DFT results

formula & case & theory & remark & result \\
\hline
amorphous gallium zinc oxide with an atomic Ga:Zn ratio of 5:1 & H atom (neighbours Ga at 1.57 Å (which has 3 O), Zn at 1.96 Å (3 O); nearest O at 2.47 and 2.67 Å; H at 2.12 Å) at an O vacancy holding two H (charge +1; as two H on metals; the missing O was bonded to 2 Ga and 2 Zn; nearest metals Ga at 2.0 Å, Zn at 2.0 Å, Zn at 2.3 Å, Ga at 2.4 Å and Ga at 3.3 Å) & r2SCAN & a learned potential made the glass; this form is never the stable one in HSE06 & spin-up minus spin-down s-electron count in the atomic PAW sphere 0.018 electrons \\
low-density amorphous structure of InGaZnO$_4$ at 5.24 grams per cubic centimetre & H atom (neighbours Zn at 1.64 Å (which has 3 O), Zn at 1.78 Å (4 O); nearest O at 2.50 and 2.72 Å) at an O vacancy holding one H (charge 0; as H on metal; the missing O was bonded to 1 Ga and 2 Zn; nearest metals Ga at 1.8 Å, Zn at 1.9 Å, Zn at 2.1 Å, Zn at 2.8 Å and Zn at 3.8 Å) & LAK on r2SCAN geometries & a learned potential made the glass; it may ionize in a larger cell; this form is never the stable one in HSE06 & spin-up minus spin-down s-electron count in the atomic PAW sphere 0.025 electrons \\
amorphous indium zinc oxide with an atomic In:Zn ratio of 1:2 & Zn atom (neighbours O at 1.93, 1.93 and 1.94 Å; H at 1.78 Å; nearest metal Zn at 3.07 Å; 1.78 Å from the defect) at interstitial H (charge 0; as H on metal; nearest metals Zn at 1.8 Å, Zn at 1.8 Å, In at 3.0 Å, In at 3.1 Å and Zn at 3.2 Å) & r2SCAN & a learned potential made the glass; the structure isn't a minimum in HSE06; this form is never the stable one in HSE06 & spin-up minus spin-down s-electron count in the atomic PAW sphere -0.007 electrons; l = 1 projected spin population in the atom's PAW augmentation sphere 0.016 electrons; d contribution to the atomic spin moment inside the PAW sphere 0.046 electrons \\
amorphous Ga-Zn oxide (Ga:Zn = 1:2) & O atom (neighbours Ga at 1.81 Å (which has 3 O), Ga at 1.86 Å (4 O), Zn at 2.18 Å (5 O); 3.13 Å from the defect) at an O vacancy holding one H (charge 0; as H on metal; the missing O was bonded to 2 Ga and 1 Zn; nearest metals Zn at 1.6 Å, Ga at 1.8 Å, Zn at 3.0 Å, Ga at 3.0 Å and Zn at 3.4 Å) & HSE06 on r2SCAN geometries & a learned potential made the glass; this form is never the stable one in HSE06 & spin-up minus spin-down s-electron count in the atomic PAW sphere 0.003 electrons; l = 1 projected spin population in the atom's PAW augmentation sphere 0.066 electrons \\
amorphous Ga2O3 & O atom (neighbours Ga at 1.87 Å (which has 4 O), Ga at 1.88 Å (5 O), Ga at 2.02 Å (5 O); 2.95 Å from the defect) at an O vacancy holding one H (charge 0; as H on metal; the missing O was bonded to 3 Ga; nearest metals Ga at 1.9 Å, Ga at 2.0 Å, Ga at 3.0 Å, Ga at 3.0 Å and Ga at 3.0 Å) & r2SCAN & a learned potential made the glass; this form is never the stable one in HSE06 & spin-up minus spin-down s-electron count in the atomic PAW sphere 0.006 electrons; l = 1 projected spin population in the atom's PAW augmentation sphere 0.057 electrons \\
amorphous In-Ga-Zn oxide (In:Ga:Zn = 1:3:6) & Zn atom (neighbours O at 1.91, 1.93 and 1.98 Å; nearest metal Zn at 2.87 Å; 3.93 Å from the defect) at an O vacancy holding one H (charge 0; as H on metal; the missing O was bonded to 1 Ga and 3 Zn; nearest metals Zn at 1.8 Å, Ga at 1.9 Å, Zn at 2.2 Å, Zn at 2.7 Å and Zn at 3.5 Å) & HSE06 on r2SCAN geometries & a learned potential made the glass; it may ionize in a larger cell; this form is never the stable one in HSE06 & spin-up minus spin-down s-electron count in the atomic PAW sphere 0.017 electrons; l = 1 projected spin population in the atom's PAW augmentation sphere 0.017 electrons; d contribution to the atomic spin moment inside the PAW sphere 0.009 electrons \\
amorphous indium zinc oxide with an atomic In:Zn ratio of 1:3 & H atom (neighbours Zn at 1.71 Å (which has 4 O), Zn at 2.13 Å (4 O); nearest O at 2.48 and 2.51 Å) with the most spin in its sphere at interstitial H (charge 0; as H on metal; nearest metals Zn at 1.7 Å, Zn at 2.1 Å, Zn at 2.5 Å, Zn at 2.8 Å and Zn at 3.1 Å) & LAK on r2SCAN geometries & a learned potential made the glass; the structure isn't a minimum in HSE06; this form is never the stable one in HSE06 & spin-up minus spin-down s-electron count in the atomic PAW sphere 0.199 electrons \\
non-crystalline In–Ga–Zn oxide with [In]:[Ga]:[Zn] = 2:1:1 & In atom (neighbours O at 2.12, 2.16, 2.17 and 2.26 Å; nearest metal In at 3.16 Å; 1.87 Å from the defect) with the most spin in its sphere at an O vacancy (charge +1; the missing O was bonded to 2 In and 1 Ga; nearest metals In at 1.9 Å, Ga at 2.2 Å, In at 2.2 Å, Zn at 3.8 Å and In at 3.9 Å) & HSE06 on r2SCAN geometries & a learned potential made the glass; this form is never the stable one in HSE06 & spin-up minus spin-down s-electron count in the atomic PAW sphere 0.135 electrons; l = 1 projected spin population in the atom's PAW augmentation sphere 0.099 electrons; d contribution to the atomic spin moment inside the PAW sphere 0.002 electrons \\
amorphous indium gallium oxide with an atomic In:Ga ratio of 1:2 & O atom (neighbours Ga at 1.84 Å (which has 4 O), Ga at 1.85 Å (4 O), In at 2.20 Å (4 O); 3.03 Å from the defect) at an O vacancy (charge +1; the missing O was bonded to 1 In and 2 Ga; nearest metals Ga at 1.7 Å, In at 2.1 Å, Ga at 2.5 Å, In at 3.1 Å and Ga at 3.6 Å) & LAK on r2SCAN geometries & a learned potential made the glass; this form is never the stable one in HSE06 & spin-up minus spin-down s-electron count in the atomic PAW sphere 0.009 electrons; l = 1 projected spin population in the atom's PAW augmentation sphere 0.066 electrons \\
amorphous indium gallium oxide with an atomic In:Ga ratio of 1:5 & Ga atom (neighbours O at 1.85, 1.85, 1.89 and 2.19 Å; H at 1.69 Å; nearest metal Ga at 2.96 Å; 1.69 Å from the defect) at an O vacancy holding one H (charge 0; as H on metal; the missing O was bonded to 3 Ga; nearest metals Ga at 1.9 Å, Ga at 1.9 Å, Ga at 2.0 Å, Ga at 3.1 Å and Ga at 3.6 Å) & LAK on r2SCAN geometries & a learned potential made the glass; this form is never the stable one in HSE06 & spin-up minus spin-down s-electron count in the atomic PAW sphere 0.008 electrons; l = 1 projected spin population in the atom's PAW augmentation sphere 0.010 electrons; d contribution to the atomic spin moment inside the PAW sphere 0.003 electrons \\
non-crystalline In–Ga–Zn oxide with [In]:[Ga]:[Zn] = 4:1:1 & In atom (neighbours O at 2.10, 2.11, 2.11, 2.20 and 2.35 Å; nearest metal In at 3.08 Å; 2.36 Å from the defect) at an O vacancy (charge +1; the missing O was bonded to 1 In, 1 Ga and 2 Zn; nearest metals Ga at 1.7 Å, Zn at 2.3 Å, In at 2.4 Å, Zn at 2.5 Å and Zn at 3.3 Å) & LAK on r2SCAN geometries & a learned potential made the glass; it may ionize in a larger cell; this form is never the stable one in HSE06 & spin-up minus spin-down s-electron count in the atomic PAW sphere 0.013 electrons; l = 1 projected spin population in the atom's PAW augmentation sphere 0.018 electrons; d contribution to the atomic spin moment inside the PAW sphere 0.008 electrons \\
non-crystalline In–Ga–Zn oxide with [In]:[Ga]:[Zn] = 3:1:1 & In atom (neighbours O at 2.06, 2.07, 2.13, 2.14 and 2.24 Å; nearest metal In at 3.18 Å; 4.23 Å from the defect) at an O vacancy (charge +1; the missing O was bonded to 2 In and 1 Zn; nearest metals In at 1.5 Å, In at 2.5 Å, Zn at 2.7 Å, Ga at 3.2 Å and In at 3.5 Å) & r2SCAN & a learned potential made the glass; this form is never the stable one in HSE06 & spin-up minus spin-down s-electron count in the atomic PAW sphere 0.001 electrons; l = 1 projected spin population in the atom's PAW augmentation sphere -0.001 electrons; d contribution to the atomic spin moment inside the PAW sphere 0.000 electrons \\
non-crystalline In–Ga–Zn oxide with [In]:[Ga]:[Zn] = 1:2:1 & Ga atom (neighbours O at 1.82, 1.87 and 1.89 Å; H at 1.58 Å; nearest metal Zn at 2.86 Å; 1.58 Å from the defect) at an O vacancy holding one H (charge 0; as H on metal; the missing O was bonded to 2 Ga and 1 Zn; nearest metals Ga at 1.6 Å, Zn at 2.1 Å, Ga at 2.3 Å, Ga at 3.1 Å and Zn at 3.1 Å) & r2SCAN & a learned potential made the glass; this form is never the stable one in HSE06 & spin-up minus spin-down s-electron count in the atomic PAW sphere 0.003 electrons; l = 1 projected spin population in the atom's PAW augmentation sphere 0.009 electrons; d contribution to the atomic spin moment inside the PAW sphere 0.001 electrons \\
amorphous In-Ga-Zn oxide (In:Ga:Zn = 1:1:2) & In atom (neighbours O at 2.08, 2.09, 2.11, 2.24 and 2.28 Å; nearest metal Zn at 3.07 Å; 4.08 Å from the defect) at interstitial H (charge 0; as H on metal; nearest metals Zn at 1.6 Å, Zn at 2.1 Å, Zn at 2.8 Å, Zn at 3.2 Å and In at 3.3 Å) & HSE06 on r2SCAN geometries & a learned potential made the glass; the structure isn't a minimum in HSE06; this form is never the stable one in HSE06 & spin-up minus spin-down s-electron count in the atomic PAW sphere -0.001 electrons; l = 1 projected spin population in the atom's PAW augmentation sphere 0.000 electrons; d contribution to the atomic spin moment inside the PAW sphere 0.001 electrons \\
non-crystalline In–Ga–Zn oxide with [In]:[Ga]:[Zn] = 2:1:2 & In atom (neighbours O at 2.16, 2.18, 2.18, 2.18 and 2.22 Å; nearest metal Zn at 3.05 Å; 1.96 Å from the defect) with the most spin in its sphere at an O vacancy (charge +1; the missing O was bonded to 2 In and 1 Zn; nearest metals In at 2.0 Å, In at 2.1 Å, Zn at 2.3 Å, Zn at 2.9 Å and Ga at 3.6 Å) & LAK on r2SCAN geometries & a learned potential made the glass; it may ionize in a larger cell; this form is never the stable one in HSE06 & spin-up minus spin-down s-electron count in the atomic PAW sphere 0.062 electrons; l = 1 projected spin population in the atom's PAW augmentation sphere 0.046 electrons; d contribution to the atomic spin moment inside the PAW sphere 0.006 electrons \\
amorphous gallium zinc oxide with an atomic Ga:Zn ratio of 1:1 & Ga atom (neighbours O at 1.86, 1.88 and 1.94 Å; nearest metal Zn at 2.77 Å; 3.88 Å from the defect) with the most spin in its sphere at an O vacancy holding one H (charge 0; as H on metal; the missing O was bonded to 1 Ga and 3 Zn; nearest metals Zn at 2.0 Å, Zn at 2.0 Å, Ga at 2.0 Å, Zn at 2.1 Å and Zn at 3.6 Å) & HSE06 on r2SCAN geometries & a learned potential made the glass; this form is never the stable one in HSE06 & spin-up minus spin-down s-electron count in the atomic PAW sphere 0.105 electrons; l = 1 projected spin population in the atom's PAW augmentation sphere 0.094 electrons; d contribution to the atomic spin moment inside the PAW sphere 0.017 electrons \\
amorphous indium zinc oxide with an atomic In:Zn ratio of 1:5 & Zn atom (neighbours O at 1.92, 1.99 and 1.99 Å; H at 1.78 Å; nearest metal Zn at 2.83 Å; 1.78 Å from the defect) at interstitial H (charge 0; as H on metal; nearest metals Zn at 1.6 Å, Zn at 1.8 Å, In at 2.7 Å, Zn at 2.9 Å and Zn at 2.9 Å) & HSE06 on r2SCAN geometries & a learned potential made the glass; the structure isn't a minimum in HSE06; this form is never the stable one in HSE06 & spin-up minus spin-down s-electron count in the atomic PAW sphere -0.005 electrons; l = 1 projected spin population in the atom's PAW augmentation sphere 0.013 electrons; d contribution to the atomic spin moment inside the PAW sphere 0.030 electrons \\
non-crystalline In–Ga–Zn oxide with [In]:[Ga]:[Zn] = 1:3:2 & In atom (neighbours O at 2.05, 2.08, 2.14 and 2.28 Å; nearest metal Ga at 2.87 Å; 5.02 Å from the defect) at an O vacancy holding one H (charge 0; as H on metal; the missing O was bonded to 2 Ga and 1 Zn; nearest metals Ga at 1.9 Å, Zn at 1.9 Å, Ga at 2.5 Å, Ga at 3.2 Å and In at 3.4 Å) & r2SCAN & a learned potential made the glass; this form is never the stable one in HSE06 & spin-up minus spin-down s-electron count in the atomic PAW sphere 0.064 electrons; l = 1 projected spin population in the atom's PAW augmentation sphere 0.040 electrons; d contribution to the atomic spin moment inside the PAW sphere 0.016 electrons \\
amorphous indium zinc oxide with an atomic In:Zn ratio of 2:1 & O atom (neighbours Zn at 1.86 Å (which has 4 O), In at 2.04 Å (5 O), In at 2.13 Å (6 O); 2.33 Å from the defect) at an O vacancy holding two H (charge +1; as two H on metals; the missing O was bonded to 3 In and 1 Zn; nearest metals In at 2.2 Å, In at 2.2 Å, In at 2.5 Å, Zn at 2.6 Å and In at 3.3 Å) & LAK on r2SCAN geometries & a learned potential made the glass; the structure isn't a minimum in HSE06; this form is never the stable one in HSE06 & spin-up minus spin-down s-electron count in the atomic PAW sphere 0.005 electrons; l = 1 projected spin population in the atom's PAW augmentation sphere 0.124 electrons \\
non-crystalline In–Ga–Zn oxide with [In]:[Ga]:[Zn] = 2:3:1 & O atom (neighbours Ga at 1.93 Å (which has 3 O), Zn at 1.97 Å (4 O), Ga at 2.05 Å (5 O), In at 2.25 Å (5 O); 2.41 Å from the defect) at an O vacancy holding one H (charge 0; as H on metal; the missing O was bonded to 1 In and 2 Ga; nearest metals Ga at 1.8 Å, Ga at 1.9 Å, In at 2.2 Å, Ga at 3.5 Å and Ga at 3.8 Å) & HSE06 on r2SCAN geometries & a learned potential made the glass; this form is never the stable one in HSE06 & spin-up minus spin-down s-electron count in the atomic PAW sphere 0.006 electrons; l = 1 projected spin population in the atom's PAW augmentation sphere 0.036 electrons \\
amorphous Ga-Zn oxide (Ga:Zn = 2:1) & Ga atom (neighbours O at 1.83, 1.84 and 1.97 Å; nearest metal Zn at 2.70 Å; 1.96 Å from the defect) with the most spin in its sphere at an O vacancy (charge +1; the missing O was bonded to 3 Ga; nearest metals Ga at 1.5 Å, Ga at 2.0 Å, Ga at 2.9 Å, Zn at 3.4 Å and Ga at 3.5 Å) & HSE06 on r2SCAN geometries & a learned potential made the glass; this form is never the stable one in HSE06 & spin-up minus spin-down s-electron count in the atomic PAW sphere 0.061 electrons; l = 1 projected spin population in the atom's PAW augmentation sphere 0.095 electrons; d contribution to the atomic spin moment inside the PAW sphere 0.013 electrons \\
amorphous indium gallium oxide with an atomic In:Ga ratio of 1:1 & In atom (neighbours O at 2.07, 2.13, 2.14, 2.31, 2.40 and 2.44 Å; nearest metal In at 3.11 Å; 4.79 Å from the defect) at an O vacancy (charge +1; the missing O was bonded to 3 In; nearest metals In at 2.0 Å, In at 2.0 Å, In at 2.4 Å, Ga at 3.2 Å and In at 3.5 Å) & LAK on r2SCAN geometries & a learned potential made the glass; this form is never the stable one in HSE06 & spin-up minus spin-down s-electron count in the atomic PAW sphere 0.004 electrons; l = 1 projected spin population in the atom's PAW augmentation sphere 0.003 electrons; d contribution to the atomic spin moment inside the PAW sphere 0.001 electrons \\
non-crystalline In–Ga–Zn oxide with [In]:[Ga]:[Zn] = 3:1:2 & O atom (neighbours Zn at 2.02 Å (which has 5 O), Zn at 2.06 Å (5 O), In at 2.11 Å (4 O), In at 2.16 Å (6 O); 2.62 Å from the defect) at interstitial H (charge 0; as H on metal; nearest metals Zn at 1.9 Å, In at 2.0 Å, Ga at 2.6 Å, In at 2.9 Å and Zn at 3.0 Å) & LAK on r2SCAN geometries & a learned potential made the glass; the structure isn't a minimum in HSE06; this form is never the stable one in HSE06 & spin-up minus spin-down s-electron count in the atomic PAW sphere 0.003 electrons; l = 1 projected spin population in the atom's PAW augmentation sphere 0.114 electrons \\
non-crystalline In–Ga–Zn oxide with [In]:[Ga]:[Zn] = 1:1:4 & Zn atom (neighbours O at 1.93, 1.98 and 2.02 Å; nearest metal Zn at 2.93 Å; 1.89 Å from the defect) with the most spin in its sphere at an O vacancy (charge +1; the missing O was bonded to 4 Zn; nearest metals Zn at 1.9 Å, Zn at 1.9 Å, Zn at 2.7 Å, Zn at 2.7 Å and Zn at 3.4 Å) & r2SCAN & a learned potential made the glass; it may ionize in a larger cell; this form is never the stable one in HSE06 & spin-up minus spin-down s-electron count in the atomic PAW sphere 0.084 electrons; l = 1 projected spin population in the atom's PAW augmentation sphere 0.065 electrons; d contribution to the atomic spin moment inside the PAW sphere -0.006 electrons \\